{"compound": "4H-SiC", "space_group": "P63mc", "system": "C_Si, 4H polytype, charge 0, C3v symmetry, local vibrational mode: the 2nd highest of 3, 2-fold degenerate, in a phonon gap", "method": "DFT (r2SCAN)", "fractional contribution to the mode kinetic energy from one C neighbor 1.67 Å from the defect's C": 0.20, "mode KE fraction on C at 1.68 Å from the defect C (maximum over 2 such atoms)": 0.20, "fractional contribution to the mode kinetic energy from the lesser contributor of 2 carbon atoms 1.68 Å from the defect's carbon": 0.18, "mode kinetic energy fraction on the defect C": 0.15, "fractional contribution to the mode kinetic energy from one C neighbor 1.69 Å from the defect's C": 0.03}
{"compound": "c-Si", "system": "Ga_Si-F_i, charge 0, C1 symmetry, local vibrational mode: the only one, mainly a stretch of Si-F", "method": "DFT (r2SCAN)", "mode kinetic energy fraction on the defect F": 0.68, "kinetic energy distribution (KED) fraction for one silicon atom 1.65 Å from the defect's fluorine": 0.32, "angle of the mode eigenvector to a ⟨111⟩ axis at the defect's fluorine atom [degrees]": 6}
{"compound": "2H-MoS2", "space_group": "P63/mmc", "system": "C_S-Ti_Mo, 2H polytype, at the measured lattice, charge -1, Cs symmetry, local vibrational mode: the 2nd highest of 3", "method": "DFT (r2SCAN)", "mode kinetic energy fraction on the defect C": 0.89, "kinetic energy distribution (KED) fraction for one molybdenum atom 2.01 Å from the defect's carbon": 0.06, "kinetic energy distribution (KED) fraction for one molybdenum atom 2.00 Å from the defect's carbon": 0.03, "angle of the mode eigenvector to the crystallographic c axis at the defect's carbon atom [degrees]": 86}
{"compound": "β-Si3N4", "system": "C_Si-C_Si, charge +1, Cs symmetry, local vibrational mode: the 4th highest of 5, mainly a stretch of N-C, in a phonon gap", "method": "DFT (r2SCAN)", "remark": "may lie within the host's longitudinal optical band", "mode kinetic energy fraction on N at 1.54 Å from the defect's C": 0.33, "modal KE fraction on the defect C with the larger d_min(C–N)": 0.30, "mode kinetic energy fraction on N at 1.52 Å from the defect's C": 0.05, "mode kinetic energy fraction on N at 1.46 Å from the defect's C": 0.05, "inclination of the vibrational motion to the crystallographic c direction for the defect carbon whose closest nitrogen is farther away [degrees]": 51}